Computed values

[rev-vdW-DF2] further O atom added to Mo(110) with an existing O coverage of 10.7 atoms nm⁻², surface cell area 1.12 nm² (remark: the layer has a lower arrangement that the search missed): net atoms-in-molecules (AIM) charge of the adsorbate = -1.01 e, adsorption-induced work function change = 0.29 eV, highest-frequency harmonic mode of the adsorbate = 557 cm-1
[rev-vdW-DF2] cyclic CH2CH2CH2CHCHCH adsorbed on the Ru(0001) surface: net atoms-in-molecules (AIM) charge of the adsorbate = -0.26 e, adsorption-induced work function change at a coverage of one adsorbate per 1.02 nm² = -0.99 eV, highest-frequency harmonic mode of the adsorbate = 2983 cm-1
[rev-vdW-DF2] Cp adsorbed on Si-terminated C54-TiSi2(111) precovered with 8.8 Si per nm², surface cell area 1.36 nm²: net atoms-in-molecules (AIM) charge of the adsorbate = -1.68 e, adsorption-induced work function change = -0.44 eV, highest-frequency harmonic mode of the adsorbate = 3106 cm-1
[r2SCAN+rVV10] PCl3(ads) on a-SiO2, OH site density 4.1 /nm², adsorbed without dissociation, 0.69/nm² (remark: one small patch, and a learned potential made the glass; the surface is metastable, as it has a lower form): net QTAIM charge of the adsorbate = 0.02 e, vacuum energy level shift on adsorption = -0.06 eV
[rev-vdW-DF2] cyclic CCHCHCHCHCH adsorbed on the Rh(111) surface: net atoms-in-molecules (AIM) charge of the adsorbate = -0.24 e, adsorption-induced work function change at a coverage of one adsorbate per 1.01 nm² = -0.92 eV, highest-frequency harmonic mode of the adsorbate = 3054 cm-1
[rev-vdW-DF2] IrO(chd) adsorbed on Ir(111), chd: 1,3-cyclohexadiene: net atoms-in-molecules (AIM) charge of the adsorbate = -0.36 e, adsorption-induced work function change at a coverage of one adsorbate per 1.03 nm² = -1.16 eV, highest-frequency harmonic mode of the adsorbate = 3043 cm-1
[r2SCAN+rVV10] Ta(NtBu)(NEt2)3 adsorbed on bare anatase TiO2(101), coverage 0.52 per nm², intact: net QTAIM charge of the adsorbate = 0.26 e, vacuum energy level shift on adsorption = -0.69 eV
[rev-vdW-DF2] CH3C(CH3)N on the mixed nitrogen/titanium-terminated TiN (100) surface: net atoms-in-molecules (AIM) charge of the adsorbate = -0.52 e, adsorption-induced work function change at a coverage of one adsorbate per 1.07 nm² = -0.21 eV, highest-frequency harmonic mode of the adsorbate = 3040 cm-1
[rev-vdW-DF2] CNH2(ads) on Cu(111): net atoms-in-molecules (AIM) charge of the adsorbate = -0.26 e, adsorption-induced work function change at a coverage of one adsorbate per 0.9 nm² = -1.03 eV, highest-frequency harmonic mode of the adsorbate = 3461 cm-1
[rev-vdW-DF2] RuO4/RuAl(100) (Al termination, CH3 precoverage 6.5 nm⁻²), surface cell area 1.07 nm² (remark: the surface itself rearranges; the layer rearranges into a higher form than its reference, and a lower one may exist): net atoms-in-molecules (AIM) charge of the adsorbate = -5.11 e, adsorption-induced work function change = -0.16 eV, highest-frequency harmonic mode of the adsorbate = 561 cm-1
[r2SCAN+rVV10] SiH3(ads) on a-Al2O3, OH site density 7.2 /nm², adsorbed without dissociation, 0.90/nm² (remark: one small patch, and a learned potential made the glass; the surface is metastable, as it has a lower form): net QTAIM charge of the adsorbate = 0.80 e, vacuum energy level shift on adsorption = 0.07 eV, magnitude of the net Hirshfeld spin moment on the adsorbate = 0.11 Bohr magnetons
[r2SCAN+rVV10] N2H4(ads) on a-HfO2, OH site density 6.7 /nm², adsorbed without dissociation, 0.84/nm² (remark: one small patch, and a learned potential made the glass): net QTAIM charge of the adsorbate = 0.07 e, vacuum energy level shift on adsorption = -0.28 eV
[r2SCAN+rVV10] atomic F adsorbed on Si(100)-(2×1), with one Cl on each dimer atom, coverage 0.85 per nm² (remark: a bond of the surface opens): net QTAIM charge of the adsorbate = -0.89 e, vacuum energy level shift on adsorption = -0.05 eV, magnitude of the net Hirshfeld spin moment on the adsorbate = 0.00 Bohr magnetons